rhombohedral Ca<sub>2</sub>IP (R-3m), pressure: 8 GPa by DFT (PBEsol) → change in volume -14.48 %